DFT results

formula	method	remark	result
Pm-3m VTc(100) on P3121 Te(10-10)	r2SCAN+rVV10	this method failed a lab check: work of separation	work of separation 3.25 J/m2
Pr₂O₃(100) (Ia3̄) on a Cu₂ZnSnS₄(100) (I4̄) substrate	r2SCAN+rVV10	-	work of separation 1.18 J/m2; shortest nearest-neighbor distance across the interface 1.85 Å; interface dipole Δ -0.172 eV
P21/m TaSe3(10-1) on Fm-3m TaN(100)	r2SCAN+rVV10	-	work of separation 0.910 J/m2; shortest nearest-neighbor distance across the interface 2.54 Å; ΔΦ (film relative to the substrate) 2.08 eV
R3c BaB2O4(11-20) on Fm-3m GeTe(111)	r2SCAN+rVV10	-	work of separation 0.676 J/m2; shortest nearest-neighbor distance across the interface 2.00 Å; interface dipole Δ -1.96 eV
Ru(0001) (P6₃/mmc) on a Mo₂C(010) (Pbcn) substrate	r2SCAN+rVV10	-	work of separation 5.12 J/m2; shortest nearest-neighbor distance across the interface 2.07 Å; ΔΦ (film relative to the substrate) 0.749 eV
ZrRh₃(100) (Pm3̄m) on a BaO(100) (Fm3̄m) substrate	r2SCAN+rVV10	this method failed a lab check: work of separation	work of separation 2.12 J/m2
Fm-3m Al(100) on P4132 Nb3Al2C(100)	r2SCAN+rVV10	-	work of separation 3.28 J/m2; shortest nearest-neighbor distance across the interface 1.96 Å; ΔΦ (film relative to the substrate) 0.254 eV
P21/m NbSe3(001) on Pm-3m CoGa(110)	r2SCAN+rVV10	-	work of separation 1.20 J/m2; shortest nearest-neighbor distance across the interface 2.36 Å
R-3m Sr2NI(0001) on I-42d CuInSe2(101)	r2SCAN+rVV10	-	work of separation 0.351 J/m2; shortest nearest-neighbor distance across the interface 2.90 Å; interface dipole Δ -0.383 eV
V₂B₃(010) (Cmcm) on a Ba₃TiS₅(001) (I4/mcm) substrate	r2SCAN+rVV10	this method failed a lab check: work of separation	work of separation 1.15 J/m2
MgCl₂(0001) (P3̄m1) on a Na₂PtO₂(011) (Immm) substrate, lattice match 2	r2SCAN+rVV10	-	work of separation 0.242 J/m2; shortest nearest-neighbor distance across the interface 2.92 Å; interface dipole Δ -0.0458 eV
TaNi₂(001) (I4/mmm) on a PdTe(101̄0) (P6₃/mmc) substrate	r2SCAN+rVV10	-	work of separation 2.65 J/m2; shortest nearest-neighbor distance across the interface 2.44 Å; ΔΦ (film relative to the substrate) 0.244 eV
SrV₂O₆(100) (Pnma) on a Ge₂Sb₂Te₅(0001) (P3̄m1) substrate	r2SCAN+rVV10	-	work of separation 0.193 J/m2; shortest nearest-neighbor distance across the interface 2.90 Å; interface dipole Δ 1.58 eV
KF(100) (Fm3̄m) on a MoTe₂(0001) (P6₃/mmc) substrate	r2SCAN+rVV10	-	work of separation 0.224 J/m2; shortest nearest-neighbor distance across the interface 3.53 Å; interface dipole Δ -0.417 eV
CaMg₂As₂(101̄1) (P3̄m1) on a SnS(100) (Pnma) substrate	r2SCAN+rVV10	-	work of separation 0.511 J/m2; shortest nearest-neighbor distance across the interface 2.53 Å; interface dipole Δ -0.385 eV
HfSiO₄(101) (I4₁/amd) on a MgSe(100) (Fm3̄m) substrate	r2SCAN+rVV10	-	work of separation 0.975 J/m2; shortest nearest-neighbor distance across the interface 1.97 Å; interface dipole Δ -1.27 eV
TaN(101̄0) (P6̄2m) on a TiSi(110) (Pnma) substrate	r2SCAN+rVV10	-	work of separation 3.50 J/m2; shortest nearest-neighbor distance across the interface 1.99 Å; ΔΦ (film relative to the substrate) -0.654 eV
PbS(100) (Fm3̄m) on a CaHBr(001) (P4/nmm) substrate	r2SCAN+rVV10	-	work of separation 0.242 J/m2; shortest nearest-neighbor distance across the interface 3.53 Å; interface dipole Δ -0.0359 eV
Sb(0001) on TiC(001) (rock salt structure)	r2SCAN+rVV10	-	work of separation 0.580 J/m2; work of adhesion W_ad (at most 2γ_metal) 0.577 J/m2; contact angle (CA) 22.8 deg; metal–substrate distance 2.58 Å
Ag(100) (Fm3̄m) on a VN(100) (Fm3̄m) substrate	r2SCAN+rVV10	-	work of separation 1.50 J/m2; shortest nearest-neighbor distance across the interface 2.38 Å; ΔΦ (film relative to the substrate) 0.506 eV
P6/mmm YSi2(11-20) on P3121 BiPO4(0001)	r2SCAN+rVV10	this method failed a lab check: work of separation	work of separation 1.19 J/m2
Y₂O₃(110) (Ia3̄) on a Te(101̄0) (P3₁21) substrate	r2SCAN+rVV10	-	work of separation 0.492 J/m2; shortest nearest-neighbor distance across the interface 2.10 Å; interface dipole Δ -1.27 eV
Pnma PtSi(101) on Cmc21 HfGeTe4(010)	r2SCAN+rVV10	this method failed a lab check: work of separation	work of separation 0.695 J/m2
Si(100) (Fd3̄m) on a CuPN₂(101) (I4̄2d) substrate	r2SCAN+rVV10	-	work of separation 2.65 J/m2; shortest nearest-neighbor distance across the interface 1.72 Å; interface dipole Δ -0.454 eV